Calculated properties

formula & space group & case & theory & remark & result \\
\hline
wurtzite AlN & P63mc & Y on Al's site next to a vacancy of N, charge 0, spin 1/2, about Cs symmetry, nucleus: Al with 3 N at 1.87 to 1.92 Å, 2.93 Å from the atom with the most spin & PBEsol on HSE06 geometries & - & aluminum-27 nuclear quadrupole coupling eQV_zz/h 7.71 MHz; Voronoi spin population of the atom 0.217 electrons \\
amorphous SiO2 with a surface concentration of 1.4 free –OH sites/nm² & - & etch step (*O)3SiF + HF(g) + NH3(g) → (*O)2SiF2 + *OH + NH3(g) (HF breaking the Si-O back bond, with NH3 as the proton's relay), at the Si atom initially bonded to one F (1.58 Å) and three O (1.62, 1.64, 1.66 Å), 1.66 Å bond cleaved, 1.45 nm² surface cell & HSE06-D3(BJ)//r2SCAN+rVV10 & not checked against measurements; one patch of a glass that a learned potential made; one site of one small amorphous model; the surface is metastable, as it has a lower form & ΔE_ads of the co-adsorbed reactant pair (negative if favorable) -1.27 eV; energy of the separated products relative to the separated reactants for the best site found -1.93 eV; reaction energy from separated reactants to adsorbed products -2.46 eV \\
rock-salt PbS & - & chromium interstitial (Cr_i) & r2SCAN+rVV10 & a lower state may be missing & number of unpaired spins in charge state +3 3; number of unpaired spins in charge state +2 4; number of unpaired spins in charge state +1 5; local magnetic moment on the Cr atom in charge state +3, within its PAW sphere 2.72 μB; local magnetic moment on the Cr atom in charge state +2, within its PAW sphere 3.20 μB; local magnetic moment on the Cr atom in charge state +1, within its PAW sphere 3.50 μB \\
In-doped Ru(0001)/bcc Ta(110) coincidence interface & - & interfacial solute density of one atom per 0.76 nm², 6:5 surface cells in coincidence at 19.5°, tantalum layer strained by 0.2% and -1.8% & RPBE & the same calculation in r2SCAN missed its lab check; an idealized interface, with no sites tried inside the Ta; the conductor would break within itself first & Rice-Wang change in work of separation per solute atom, solute on the Ru fracture surface (negative if embrittling) -1.96 eV \\
free-standing (-111) slab of monoclinic (P21/c) ZrO2 with 6 cation layers & - & unpassivated slab, 1 substitutional Al at Zr and 1 substitutional F at O per 44 Å² in-plane cell, dopants in the second cation plane from the surface & one-shot HSE06 on r2SCAN+rVV10 orbitals and geometries & not checked against measurements; the k-mesh can miss a band edge & ionization potential (IP) at the face nearest the dopants 7.64 eV; ionization potential on the side away from the dopants 7.59 eV; χ (dopant-side surface) 2.54 eV; EA (far face) 2.49 eV; calculated energy band gap (counting any surface states) 5.1 eV \\
amorphous In-Ga-Zn oxide (In:Ga:Zn = 1:2:1) & - & O atom (bonded to 1 In, 2 Ga and 1 Zn at 1.88 to 2.22 Å), defect-free, quenched sample 8 & HSE06 on r2SCAN geometries & such values missed their lab check; a learned potential made the glass & ¹⁷O quadrupolar coupling constant C_Q 2.28 MHz \\
gaseous Co(CF3)(CO)3 & - & name: tricarbonyl(trifluoromethyl)cobalt & PBE0-D3(BJ)//ωB97X-D3(BJ) & a ground state's spin is unsure & triplet energy relative to the singlet (without ZPE) 0.09 eV \\
fluorinated wurtzite ZnO(10-10), with 11.9 F per nm² & - & C atom (bonded to H and 2 C) of intact adsorbed acetylacetone (enol), coverage 0.75 per nm² & r2SCAN on r2SCAN+rVV10 geometries & the surface is metastable, as it has a lower form; at best metastable, as a reacted form is lower; a bond of the surface opens & Q_Bader of C (ground state) 0.19 e; net Bader charge of the core-ionized carbon atom, core-hole charge included -1.24 e; change in adsorbate Bader electron population from the ground state to the core-hole state (overestimates electron transfer) 0.13 \\
orthorhombic IrSi & Pnma & He trapped at a vacancy of Si, He adjacent to 6 Ir and 2 Si & r²SCAN & not checked against measurements & binding energy of interstitial helium to the vacancy excluding ZPE (positive for attraction) 1.96 eV; interstitial He–vacancy binding energy including zero-point energy (positive = attractive) 2.03 eV \\
Si–O bond scission in SiF3-OSi(OH)3, a molecular model of SiO2, via acidic hydrolysis with H3O⁺ in water & - & 1 further explicit water, etchant at 1 mol/L, associative path & ωB97M-V/C-PCM//B3LYP-D4 & this method missed its lab check; the change with temperature is unreliable; a lower path may exist; with so few waters the barrier may be far off & log10 of the pseudo-first-order Eyring rate constant per bond in s⁻¹ at 80 °C and 1 mol/L etchant -5.4; log10 of the pseudo-first-order Eyring rate constant per bond in s⁻¹ at 160 °C and 1 mol/L etchant -3.6 \\
product complex of the vapor-phase ligand redistribution SnCl2 + GeH4 → SnHCl + GeH3Cl & - & calculated as a singlet & r2SCAN-D4//ωB97X-D3(BJ) & not checked against measurements & ΔH(298 K) relative to separated reactants 48.2 kJ mol⁻¹ \\
fluorinated monoclinic HfO2(-111), with 18.3 F per nm² & - & one impact of a neutral 25 eV Cl atom, incident along the normal, on a line that passes 1.14 Å from F 1.0 Å above the top and 1.30 Å from Hf 0.5 Å below the top, slab at 0 K, depths below the host's highest atom, negative above it & r2SCAN molecular dynamics & one trajectory, not a mean & rise in potential energy 35.4 fs into the simulation 12.75 eV; rise in potential energy 41.6 fs into the simulation 10.65 eV; rise in potential energy 74.3 fs into the simulation 12.69 eV; rise in potential energy 106.4 fs into the simulation 13.36 eV; rise in potential energy 152.2 fs into the simulation 13.14 eV; rise in potential energy 211.3 fs into the simulation 9.92 eV \\
amorphous oxide of In and Zn in the atomic ratio 1:1 & - & O atom (bonded to 1 In and 2 Zn; 3.40 Å from the defect) at an O vacancy with one H 4.2 Å away (charge +1; as H on metal; the missing O was bonded to 3 In and 1 Zn; the metals nearest to the vacant site are In at 2.0 Å, In at 2.3 Å, In at 2.5 Å, Zn at 2.6 Å and Zn at 2.6 Å) & r²SCAN & such values missed their lab check; a learned potential made the glass & ¹⁷O quadrupolar coupling constant C_Q 3.26 MHz; quadrupolar asymmetry 0.19 \\
bare W(110) & - & C atom (in C4H10AlO; bonded to H, O and 2 C) of the adsorbed product of the step AlMe2(OiPr) → AlMe(OiPr)* + Me*, coverage 0.88 per nm² & r2SCAN on r2SCAN+rVV10 geometries & the product may have lower forms & Q_Bader of C (ground state) 0.50 e; net Bader charge of the core-ionized carbon atom, core-hole charge included -0.56 e; change in adsorbate Bader electron population from the ground state to the core-hole state (overestimates electron transfer) 0.59 \\
polar orthorhombic (Pca21) ZrO2 with Ga on 12.5% of the cation sites and compensating vacancies on 3.12% of the O sites & - & (111) thin film, +2% epitaxial strain, one Zr28Ga4O62 SQS supercell, lowest unconstrained path found for ferroelectric switching of 32 f.u. & HSE06 on r2SCAN+rVV10 geometries & the polar phase is strongly distorted & calculated energy band gap (at the transition state) 5.2 eV \\
H_i in a-In-Ga-Zn-O (In:Ga:Zn = 5:1:6) & - & S6 (162-atom structural model) & HSE06 (relaxed in HSE06) & a learned potential made the glass; the activation energy is too high, to judge by measurements & effective long-range hopping barrier with the deepest site as energy zero, charge +1 1.02 eV \\
intermediate of the gas-phase ligand exchange Ti(CH3)CpCl2 + Al(CH3)3 → Ti(CH3)2CpCl + Al(CH3)2Cl & - & 2S+1 = 1, both reactant-side and product-side bonds present & ωB97X-D3(BJ) & - & entropy relative to the separated reactants at 298 K and 1 bar -201.9 J/(mol K); Hirshfeld charge of the first reactant fragment 0.09 e \\
bare Mo(110) & - & surface Mo atom (bonded to 10 Mo, and to O and C of the adsorbate; level with the adsorbate-free surface's top heavy atom; one of 4 alike) beside intact adsorbed dicobalt hexacarbonyl tert-butylacetylene, coverage 0.65 per nm² & RPBE ΔSCF on r2SCAN+rVV10 geometries & its lab check passed, but had no case like this; partly dissociated, with a bond stretched by over 18% & Mo 3d5/2 core-level binding energy (CLBE, Fermi-level reference, aligned to one measured peak) 227.82 eV; molybdenum 3d5/2 core-electron binding energy shift (ΔCEBE) from the same level in the substrate -0.07 eV \\
cubic InP & F-43m & selenium-vacancy pair (Se_P–Va_In), charge-state-specific ground-state geometry & HSE & - & shift of the defect formation energy on -1.5% hydrostatic volume change, q = -2, Fermi level pinned at the valence band maximum -110 meV; shift of the defect formation energy on +1.5% hydrostatic volume change, q = -2, Fermi level pinned at the valence band maximum 84 meV; change in defect formation energy at -2% biaxial strain in the (001) plane, most favorable orientation, charge state -2, Fermi level at the VBM -310 meV; change in defect formation energy at +2% biaxial strain in the (001) plane, most favorable orientation, charge state -2, Fermi level at the VBM -174 meV; change in defect formation energy at -1% strain under uniaxial stress along [110] for charge state -2, most favorable orientation, Fermi level at the VBM -137 meV; change in defect formation energy at +1% strain under uniaxial stress along [110] for charge state -2, most favorable orientation, Fermi level at the VBM -40 meV \\
Zn2SnO4 (P4122) with Ti on 6.25% of the Sn sites (7.7×10²⁰ cm⁻³) & - & periodic array of neutral dopants, at the undoped r2SCAN lattice, no spin-orbit coupling & TASK on r2SCAN geometries & not checked against measurements & ε̄ − EV of the second-lowest Ti d level in the conduction band 6.06 eV; bottom of the second-lowest titanium d level in the conduction band above the valence band edge 5.87 eV; top of the second-lowest Ti d sub-band lying in the conduction band relative to the valence band maximum 6.37 eV; occupancy of the second-lowest-energy Ti d-like state in the CB 0.0 %; Ti character of the second-lowest Ti d resonance in the conduction band 42 % \\
wurtzite-phase Al0.67Sc0.33N (0001) layer between two grounded Ti-terminated TiN (111) contacts & - & 8 cation planes thick, ordered alloy with zigzag chains of the rarer cation, rock-salt TiN strained to fit the film, abrupt single-domain model, with 1/3 H added for each outermost cation at its top interface, polarized toward the top interface, at the interface that the polarization points toward & r2SCAN+rVV10 & not checked against measurements; the electrode is strained by up to 5.6% & area-normalised count of contacts from film hydrogen to electrode titanium 10.9 per nm²; shortest H(film)–Ti(electrode) distance 1.88 Å; avg. contact length, film H to electrode Ti 1.93 Å; area-normalised count of contacts from film scandium to electrode titanium 25.3 per nm²; shortest Sc(film)–Ti(electrode) distance 2.84 Å; avg. contact length, film Sc to electrode Ti 3.74 Å \\
Cl-terminated Si0.5Ge0.5(100)-(2×1) (one Cl per dimer atom) & - & C atom (in C2H5; bonded to 3 H and C) of reacted ZnEt2 (split into C2H5ClZn (with Cl from the slab, on Cl) and C2H5 (on Ge)), adsorbate coverage of 0.82 per nm² & r2SCAN ΔSCF on r2SCAN+rVV10 geometries & its lab check passed, but had no case like this; one random arrangement of the alloy; other products may be lower & EB(C 1s) (adsorbate-free surface E_vac = 0, calibrated to one experimental line) 289.79 eV \\
polar orthorhombic (Pca21) Hf0.5Zr0.5O2 with Be on 3.12% of the cation sites and compensating vacancies on 1.56% of the O sites & - & εxx = εyy = -2% referred to the polar phase's (001) plane, this phase's own lowest-energy orientation, one SQS realization, Zr16Hf15BeO63 & r2SCAN+rVV10 & - & average effective coordination number of O 3.2; average length of bonds to O 2.102 Å \\
CH3(ads) on NiAl(100) with Al termination & - & - & RPBE//rev-vdW-DF2 & the same calculation in rev-vdW-DF2 missed its lab check & surface binding energy of the adsorbate, Eb (negative if bound) -2.31 eV; reaction energy of formation from gaseous CH4 and gaseous H2 0.06 eV \\
a-GeSe2 & - & reaction Ge-Se + H2O → Ge-OH + H-Se of one molecule with one Ge-Se bond, lowest located in a site search for this bond type & r2SCAN+rVV10 & barely checked against measurements; a learned potential made the glass; probably about 0.2 eV too low, to judge by coupled cluster on molecules & ΔE‡ (relative to the separated gas molecule and glass) 0.22 eV \\
gaseous In(NMe2)2 & - & name: bis(dimethylamido)indium & binary-encounter-Bethe (BEB) theory on G0W0 levels//ωB97X-D3(BJ) & not checked against measurements & total electron impact ionisation cross-section at 50 eV 21.6 Å²; total electron impact ionisation cross-section at 70 eV 22.8 Å²; total electron impact ionisation cross-section at 100 eV 22.1 Å²; total electron impact ionisation cross-section at 200 eV 17.6 Å²; total electron impact ionisation cross-section at 500 eV 10.5 Å²; total electron impact ionisation cross-section at 1000 eV 6.38 Å² \\
MoF6* + SiCl3* → MoF5* + SiCl3F* on Si-terminated h-MoSi2(10-11) & - & - & harmonic transition-state theory on RPBE//rev-vdW-DF2 & the surface itself rearranges; only an estimate, as no saddle converged; further bonds break past the saddle & common logarithm of the rate constant of the forward reaction in s⁻¹ per site, at 200 °C and unit coverages -0.3; common logarithm of the rate constant of the forward reaction in s⁻¹ per site, at 300 °C and unit coverages 1.8; common logarithm of the rate constant of the forward reaction in s⁻¹ per site, at 400 °C and unit coverages 3.4; log10(k_rev/s⁻¹) at 300 °C, per site at unit coverages -1.5 \\
amorphous In-Ga-Zn oxide (In:Ga:Zn = 2:1:3) & - & O atom (bonded to 2 In and 2 Zn at 2.05 to 2.16 Å), defect-free, quenched sample 4 & HSE06 on r2SCAN geometries & such values missed their lab check; a learned potential made the glass & ¹⁷O quadrupolar coupling constant C_Q 1.47 MHz \\
adsorbate-free Cu(111) & - & F atom (bonded to 3 Cu of the surface) of the adsorbed product of the step MoF6 → MoF5* + F*, adsorbate coverage of 1.14 per nm² & PBEsol ΔSCF on r2SCAN+rVV10 geometries & its lab check passed, but had no case like this; may be in another magnetic state; the product may have lower forms & F 1s core-level binding energy (CLBE, Fermi-level reference, aligned to one measured peak) 682.94 eV \\
Ti_Co at the CoSi2(111) (Si-terminated)/bilayer-graphene coincidence interface & - & 1 solute per 1.10 nm², 3:7 surface-cell coincidence, twist 10.9°, graphene strain 0.1% and 0.1% & r2SCAN+rVV10 & not checked against measurements; an idealized interface, with no sites tried inside the graphene; a lower, rearranged form isn't counted & free-surface segregation energy from its most stable form, off the lattice sites beside an empty Co site, in bulk CoSi2 (negative if bound) (solute on the CoSi2 fracture surface) -0.29 eV \\
the gas-phase ligand exchange Ni(CH2CHCH2)Cp + BCl3 → NiCpCl + BCl2CH2CHCH2 & - & - & PBE0-D3(BJ)//ωB97X-D3(BJ) & not checked against measurements & enthalpy of reaction at 298 K -15.4 kJ mol⁻¹ \\
bare (0001) β-Si3N4 & - & C atom (bonded to H and 2 C; C-C 1.38 to 1.42 Å) of intact adsorbed HfCp(NMe2)3, adsorbate coverage of 0.67 per nm² & HSE06 ΔSCF on r2SCAN+rVV10 geometries & not checked against measurements; the surface is metastable, as it has a lower form; partly dissociated, with a bond stretched by over 18%; at best metastable, as a reacted form is lower; less sure, as electrons probably drifted into a level that the hole pulls down & C 1s core-level shift with respect to C bound to H, 2 C and Hf in gas-phase CpHf(NMe2)3 0.52 eV \\